First-principles data

With mBEEF, we obtain for the Mg₂Y (0 0 1) surface in I4₁/amd (13.8 Å thick film) (remark: doubtful: it includes the strain energy of another functional's geometry) a surface formation energy of 0.84 J/m2.

Calculations on neutral Oᵢ in Hf₅TaC₂ in P3m1 (32 atoms per supercell) with DFT-PBEsol yield an average DOS within approximately ±0.4 eV of the Fermi level of 0.652 states/eV per atom.

With DFT-PBEsol, we obtain for CoPTe in Pbca an incompressibility of 136 GPa.

Calculations on the SrCa₄Ag₂ (0 0 1) surface in P2₁/m (8.2 Å thick film) with r2SCAN+SOC (remark: doubtful) yield an average DOS within approximately ±0.2 eV of the Fermi level of 0.679 states/eV per atom.

Calculations on the TlSe-type In₀.₅Ga₀.₅Se (1 0 0) surface (12.1 Å thick film) with DFT-PBEsol yield a vacuum work function of 4.96 eV.

With MS-PBEl, we obtain for neutral Hf_{Nb} in HfTa₂NbN₄ in P3m1 (32 atoms per supercell) an average DOS within approximately ±0.4 eV of the Fermi level of 0.230 states/eV per atom.

Calculations on Sc6MnAs2 in P-62m with MS1 yield an average DOS within approximately ±0.4 eV of the Fermi level of 0.769 states/eV per atom.

Calculations on the ordered Sr₃In₀.₅Al₀.₅ (1 0 0) surface in I4/mmm (5.7 Å thick film) with DFT-PBEsol yield a vacuum work function of 2.68 eV.